First-principles data

Calculations on Ga2Sc2P3N (I4/mmm) with DFT (PBE) (remark: doubtful: the cell and its end members may not have kept one structure) yield a mixing enthalpy with respect to P4/mmm GaScN2 and P4/mmm GaScP2 of 46.00 meV/atom.